compound	symmetry	case	functional	result
NiW	P4/mmm	on the lattice of NiFe	r²SCAN	calculated band-gap energy 0.0 eV
Zn<sub>2</sub>MgS<sub>3</sub>	Imm2	-	SevenNet-l3i5 (machine-learned potential)	average volume per atom 21 Å³ per atom